Crystal	Case	Functional	Remark	Result
H3PO4-assisted hydrolysis of the Si–O bond in the SiO2 cluster model Si(OSiH3)2Cl-OSiH3 in aqueous solution	3 further explicit waters, etchant at 1 mol/L, associative path	r2SCAN-D4/SMD//B3LYP-D4	this method missed its lab check	effective activation Gibbs energy at 25 °C (maximum rise above the lowest preceding minimum, reactants included) 70.3 kJ/mol; log₁₀(k_TST/s⁻¹) per bond (25 °C, [etchant] = 1 M) 0.5
transition state of the gas-phase reaction HfCpCl3 + HOSiH2OSiH2OH → Hf(OSiH2OSiH2OH)CpCl2 + HCl	singlet path; second reactant: a molecular model of a pair of neighbouring silanols; surface modeled: silica	ωB97X-D3(BJ)	another of the model's groups binds in the highest saddle, which may lie too low	magnitude of the imaginary vibrational frequency 74 cm-1; Hf···O separation in the additional bonding contact between the reactants 2.33 Å; Mayer bond order (MBO) of the additional Hf–O bond linking the reactants 0.36; net charge of the first reactant fragment from Hirshfeld population analysis 0.05 e
the aqueous cleavage of the Sc-O bond of Sc(OH)F(H2O)-OSc(OH)2(H2O) (a cluster model of Sc2O3) by water	3 further explicit waters, in pure water, hydrolysis	r2SCAN-D4/SMD//B3LYP-D4	this method missed its lab check; includes the metal's uptake of water; the metal may hold too few waters; forms with a further bridge, which can be much lower, were left out	G(reactant complex) − G(separated reactants) at 25 °C -55.8 kJ/mol; Gibbs energy of the activated complex for scandium–oxygen bond rupture minus that of the isolated reactants at 25 °C -17.0 kJ/mol; product-complex free energy at 25 °C, referenced to the free reactants -40.8 kJ/mol
O vacancy in a stack of monoclinic HfO2(010) sandwiched between Mo(110) electrodes	2.2 Å from the electrode's outer plane at interface 2, at a site bonded to 2 Hf + 1 Mo, 9.4×10¹³ per cm²	r2SCAN meta-GGA	one site in one model; not checked against measurements	E_f(E_F,electrode) relative to molecular O2 4.59 eV; ΔE(O at this site → O interstitial inside the metal electrode), negative if downhill 3.82 eV; relocation energy of oxygen from this site to the nearest interface (negative if favorable) -0.33 eV
pair of neutral Be and W atoms in vacuum	lowest electronic state found, spin-unrestricted	scalar-relativistic ωB97M-V	unlike r2SCAN's	number of unpaired electrons (n_α − n_β) at r = 0.25 Å 2; number of unpaired electrons (n_α − n_β) at r = 0.3 Å 2; number of unpaired electrons (n_α − n_β) at r = 0.35 Å 2
gas-phase dissociation SeEtCl → SeEt + Cl	-	B2GP-PLYP-D3(BJ)//ωB97X-D3(BJ)	not checked against measurements	bond dissociation energy at 0 K 2.61 eV
(100) surface of HfF4 with one extra HfF4 unit	reaction Hf* + 4 F* + 2 Sn(acac)2(g) → HfF2(acac)2(g) + 2 SnF(acac)(g) at the added Hf atom (originally bonded to 6 F), 1.52 nm² cell	HSE06-D3(BJ)//r2SCAN+rVV10	r2SCAN+rVV10 missed its lab check on which materials etch	ΔE_overall per atom removed 0.68 eV
gas-phase reaction Al(CH3CH(CH3)O)(C2H5)2 → Al(CH3CH(CH3)O)(C2H5) + C2H5	-	ωB97M-V//PBE0-D3(BJ)	not checked against measurements	enthalpy of reaction at 298 K 327.9 kJ/mol
SiCl2SiCl3 adsorbed on Si-terminated hexagonal MoSi2(10-11)	-	rev-vdW-DF2	-	shortest Si–Mo bond length between adsorbate and surface 2.60 Å; shortest silicon-silicon bond from adsorbate to surface 2.87 Å; length of the longest Cl-Si bond within the adsorbed species 2.15 Å; adsorbate Si–Si bond length 2.39 Å
clean W(110) surface	(cyclopentadienyl)tris(dimethylamido)hafnium adsorbed on a full inhibitor layer of acetylacetone (enol) (bound by Hacac → C5H7O2* + ½ H2; 2.7 per nm²), less one molecule per cell,, 1.48 nm² cell	r2SCAN+rVV10	not checked against measurements	molecular adsorption energy, E(surface + molecule) − E(surface) − E(molecule) -2.21 eV
aqueous half-reaction [VO2Cl2]⁻ + H2O + H⁺ + e⁻ ⇌ [VOCl2(OH)(H2O)]⁻	-	PBE0-D3(BJ)/SMD//B3LYP-D4 with 12 explicit outer waters	the method's mean absolute error on like measurements is 0.19 V	standard reduction potential on the SHE scale 0.93 V
isolated slab with 8 metal-atom layers built from bulk ferroelectric Pca21 HfO2 in the (101) orientation	polar axis c, with 2 H2O taken up on each face and 1 × (H⁺ taken off on the positive face and H⁺ added on the negative face) per 36 Å² cell	r2SCAN+rVV10	the same calculation in HSE06 missed its lab check; sensitive to the arrangement of H; the k-mesh can miss a band edge	ionisation energy I from bulk E_v at the surface with positive bound charge 6.95 eV; ionisation potential from the bulk valence band maximum at the negatively polarised face 5.48 eV